Crystal; Symmetry; System; Functional; Remark; Result
Ta2Si; I4/mcm; free-standing 0.41 nm thick (100) film, 4 atomic layers, both faces Si-terminated, 300 K, current along [010]; PBEsol + non-self-consistent spin-orbit coupling on rescaled r²SCAN geometries; not checked against measurements; "ballistic conductance per width (Fermi level shifted by -0.2 eV) 3.01 G₀/nm; ballistic conductance per width (Fermi level shifted by -0.1 eV) 2.45 G₀/nm; ballistic conductance per width (Fermi level shifted by +0.1 eV) 2.89 G₀/nm; ballistic conductance per width (Fermi level shifted by +0.2 eV) 3.59 G₀/nm"
NbAs; I41md; freestanding 0.68 nm (112) film, 6 atomic layers thick, different top and bottom surfaces, ordered adsorption of N (3.2 atoms/nm²) on the Nb-terminated top only, conduction along [11-1] at 300 K; PBEsol on rescaled r²SCAN geometries; "not checked against measurements; functionals differ widely on its moments"; "ballistic conductance per width 2.28 G₀/nm; ballistic conductance per cross-sectional area 0.263 ×10¹⁵ S/m²; ratio to the bulk's ballistic conductance per area 8.07; ratio to the bulk's conductivity (at the same constant relaxation time) 4.40; ratio to the clean film's ballistic conductance (along the same crystal direction) 0.626"
TiSi; Pnma; freestanding 1.95 nm (100) film, 24 atomic layers thick, terminated on each side by Ti 0.86 Å above the next Si plane before relaxation, current in the [001] direction at 300 K; RPBE on rescaled r²SCAN geometries; "not checked against measurements; very sensitive to the Fermi level"; "ballistic conductance per width 4.99 G₀/nm; ballistic conductance per cross-sectional area 0.196 ×10¹⁵ S/m²; ratio to the bulk's ballistic conductance per area 0.834; ratio to the bulk's conductivity (at the same constant relaxation time) 0.502"
Os2Al3; I4/mmm; free-standing 1.27 nm thick (101) film, 21 atomic layers, both faces Al-terminated and cut 0.59 Å above the next Al layer, 300 K, current along [010]; PBEsol on rescaled r²SCAN geometries; "not checked against measurements; functionals differ widely on its moments"; "ballistic conductance per width (Fermi level shifted by -0.2 eV) 7.75 G₀/nm; ballistic conductance per width (Fermi level shifted by -0.1 eV) 9.65 G₀/nm; ballistic conductance per width (Fermi level shifted by +0.1 eV) 8.01 G₀/nm; ballistic conductance per width (Fermi level shifted by +0.2 eV) 6.39 G₀/nm"
IrAl; Pm-3m; freestanding 0.43 nm (111) film, conduction along [1-21] at 300 K, 5 layers of atoms, each face ending in aluminum; PBEsol + non-self-consistent spin-orbit coupling on rescaled r²SCAN geometries; not checked against measurements; "ballistic conductance per width 3.33 G₀/nm; ballistic conductance per cross-sectional area 0.598 ×10¹⁵ S/m²; ratio to the bulk's ballistic conductance per area 1.93; ratio to the bulk's conductivity (at the same constant relaxation time) 0.827"
ScAl; Pm-3m; freestanding 0.51 nm (100) film, conduction along [010] at 300 K, 3 layers of atoms, each face ending in aluminum; PBEsol on rescaled r²SCAN geometries; not checked against measurements; "ballistic conductance per width 4.45 G₀/nm; ballistic conductance per cross-sectional area 0.686 ×10¹⁵ S/m²; ratio to the bulk's ballistic conductance per area 1.84; ratio to the bulk's conductivity (at the same constant relaxation time) 2.39"
Re; P63/mmc; freestanding 1.05 nm (10-11) film, 10-atomic-layer slab, Re termination on both sides, each cut 0.35 Å above the adjacent layer, 300 K, current ∥ [11-2-3]; PBEsol + non-self-consistent spin-orbit coupling on rescaled r²SCAN geometries; not checked against measurements; "ballistic conductance per width 6.81 G₀/nm; ballistic conductance per cross-sectional area 0.503 ×10¹⁵ S/m²; ratio to the bulk's ballistic conductance per area 0.510; ratio to the bulk's conductivity (at the same constant relaxation time) 0.200"
Al3Hf; I4/mmm; freestanding 0.45 nm (101) film, D0₂₂ structure, 5 atomic layers, Al-terminated on both faces with the cut 0.90 Å above the next Al layer, 300 K, current along [1-1-1]; PBEsol on rescaled r²SCAN geometries; not checked against measurements; "ballistic conductance per width (Fermi level shifted by -0.2 eV) 2.95 G₀/nm; ballistic conductance per width (Fermi level shifted by -0.1 eV) 3.09 G₀/nm; ballistic conductance per width (Fermi level shifted by +0.1 eV) 5.29 G₀/nm; ballistic conductance per width (Fermi level shifted by +0.2 eV) 5.67 G₀/nm"
TiN; Fm-3m; freestanding 1.06 nm (100) film, 5 layers of atoms, upper face decorated with ordered hydrogen adatoms (5.6 nm⁻²), J ∥ [011], T = 300 K; PBEsol on rescaled r²SCAN geometries; not checked against measurements; "ballistic conductance per width 15.7 G₀/nm; ballistic conductance per cross-sectional area 1.16 ×10¹⁵ S/m²; ratio to the bulk's ballistic conductance per area 0.912; ratio to the bulk's conductivity (at the same constant relaxation time) 0.813; ratio to the clean film's ballistic conductance (along the same crystal direction) 0.890"
Ru2Al3; I4/mmm; freestanding 0.36 nm (101) film, 6 atomic planes thick, aluminum outermost on each side, initially 0.58 Å from the aluminum plane beneath, conduction along [1-1-1] at 300 K; RPBE on rescaled r²SCAN geometries; "not checked against measurements; partly reconstructed from the ideal cut"; "ballistic conductance per width (Fermi level shifted by -0.2 eV) 2.42 G₀/nm; ballistic conductance per width (Fermi level shifted by -0.1 eV) 1.92 G₀/nm; ballistic conductance per width (Fermi level shifted by +0.1 eV) 1.50 G₀/nm; ballistic conductance per width (Fermi level shifted by +0.2 eV) 1.68 G₀/nm"
OsSi; Pm-3m; freestanding 1.87 nm (110) film, 9-layer slab at 300 K, current in the [001] direction; PBEsol on rescaled r²SCAN geometries; not checked against measurements; "ballistic conductance per width (Fermi level shifted by -0.2 eV) 17.5 G₀/nm; ballistic conductance per width (Fermi level shifted by -0.1 eV) 16.1 G₀/nm; ballistic conductance per width (Fermi level shifted by +0.1 eV) 15.0 G₀/nm; ballistic conductance per width (Fermi level shifted by +0.2 eV) 14.5 G₀/nm"
WSi2; I4/mmm; freestanding 2.95 nm (110) film, 13-layer slab at 300 K, current in the [1-10] direction; RPBE on rescaled r²SCAN geometries; not checked against measurements; "ballistic conductance per width (Fermi level shifted by -0.2 eV) 11.1 G₀/nm; ballistic conductance per width (Fermi level shifted by -0.1 eV) 9.33 G₀/nm; ballistic conductance per width (Fermi level shifted by +0.1 eV) 10.6 G₀/nm; ballistic conductance per width (Fermi level shifted by +0.2 eV) 10.6 G₀/nm"
NbP; I41md; freestanding 1.09 nm (112) film, 10 atomic layers thick, different top and bottom surfaces, ordered adsorption of Cl (3.4 atoms/nm²) on the Nb-terminated top only, conduction along [1-10] at 300 K; PBEsol on rescaled r²SCAN geometries; "not checked against measurements; functionals differ widely on its moments"; "ballistic conductance per width (Fermi level shifted by -0.2 eV) 1.68 G₀/nm; ballistic conductance per width (Fermi level shifted by -0.1 eV) 2.26 G₀/nm; ballistic conductance per width (Fermi level shifted by +0.1 eV) 3.53 G₀/nm; ballistic conductance per width (Fermi level shifted by +0.2 eV) 3.79 G₀/nm"
Ta2N; P-3m1; freestanding 0.44 nm (10-10) film, 5 atomic planes thick, tantalum outermost on each side, initially 0.89 Å from the tantalum plane beneath, conduction along [0001] at 300 K; r²SCAN; not checked against measurements; "ballistic conductance per width (Fermi level shifted by -0.2 eV) 4.91 G₀/nm; ballistic conductance per width (Fermi level shifted by -0.1 eV) 5.15 G₀/nm; ballistic conductance per width (Fermi level shifted by +0.1 eV) 5.60 G₀/nm; ballistic conductance per width (Fermi level shifted by +0.2 eV) 4.93 G₀/nm"
HfN; Fm-3m; freestanding 0.45 nm (100) film, 2-layer slab at 300 K, current in the [011] direction; r²SCAN; not checked against measurements; "ballistic conductance per width (Fermi level shifted by -0.2 eV) 7.11 G₀/nm; ballistic conductance per width (Fermi level shifted by -0.1 eV) 7.61 G₀/nm; ballistic conductance per width (Fermi level shifted by +0.1 eV) 7.15 G₀/nm; ballistic conductance per width (Fermi level shifted by +0.2 eV) 7.14 G₀/nm"
Al3Sc; Pm-3m; free-standing 1.3 nm thick (110) film, 9 atomic layers, both faces Al-terminated, with 4.2 Cl atoms/nm² adsorbed in an ordered layer on the top face, 300 K, current along [1-10]; r²SCAN; not checked against measurements; "ballistic conductance per width (Fermi level shifted by -0.2 eV) 7.88 G₀/nm; ballistic conductance per width (Fermi level shifted by -0.1 eV) 8.19 G₀/nm; ballistic conductance per width (Fermi level shifted by +0.1 eV) 7.75 G₀/nm; ballistic conductance per width (Fermi level shifted by +0.2 eV) 6.97 G₀/nm"
TaN; Fm-3m; freestanding 2.2 nm (100) film, 10-layer slab at 300 K, current in the [011] direction; RPBE on rescaled r²SCAN geometries; not checked against measurements; "ballistic conductance per width (Fermi level shifted by -0.2 eV) 32.2 G₀/nm; ballistic conductance per width (Fermi level shifted by -0.1 eV) 32.4 G₀/nm; ballistic conductance per width (Fermi level shifted by +0.1 eV) 31.2 G₀/nm; ballistic conductance per width (Fermi level shifted by +0.2 eV) 30.7 G₀/nm"